When HgAlW2O8 in C2/c, #15 is calculated with PET-MAD-S 1.6 (machine-learned potential), the volume per atom is 11.6 Å³ per atom. We ran GGA-PBEsol on K2BiSbF12 in Cmmm, #65 (-1.5% uniaxial deformation along [100]) and found that its volume per atom is 17.6 Å³ per atom. We ran GGA-PBEsol on RuRh2CoAl4 in P4mm (-0.75% biaxial strain in the (001) plane) and found that its volume per atom is 12.6 Å³ per atom. When ordered Ge0.7Si0.3 in R3m, #160 (under biaxial strain of -3% in the (0001) plane) is calculated with GGA-PBEsol, the volume per atom is 21.0 Å³ per atom.